We ran rev-vdW-DF2 on F adatom on Si-terminated NiSi$_2$(111) and found that its shortest bond from adsorbate F to surface Si is 1.62 Å.
When atomic F adsorbed on α-cristobalite SiO2(101) with 4.9 NH2 per nm² (coverage 0.61 per nm²) is calculated with r2SCAN+rVV10 (remark: the surface is metastable, as it has a lower form; at best metastable, as a reacted form is lower in r2SCAN+rVV10), the shortest bond from adsorbate F to surface Si is 1.65 Å.
When MoF$_6$ on unpassivated NiSi(010) in Pnma notation (short axis = b) (adsorbed without dissociation, 0.89/nm²) is calculated with vdW-DF2 (remark: partly dissociated, with a bond stretched by over 18%; the thin slab distorts; the surface is metastable, as it has a lower form; at best metastable, as a reacted form is lower in r2SCAN+rVV10), the shortest bond from adsorbate F to surface Si is 1.72 Å.
We ran r2SCAN+rVV10 on HF precursor or reactant on an unpassivated β-Si$_3$N$_4$(0001) surface (coverage 0.67 per nm², reacted: split into F (on Si) and H (on N), 1 F-H bond opened) (remark: the surface is metastable, as it has a lower form) and found that its shortest bond from adsorbate F to surface Si is 1.57 Å and its shortest bond from adsorbate H to surface N is 1.01 Å.
When atomic F adsorbed on clean Si(100)-p(2×2) with buckled dimers (coverage of 0.85 nm⁻²) is calculated with r2SCAN+rVV10, the shortest bond from adsorbate F to surface Si is 1.61 Å.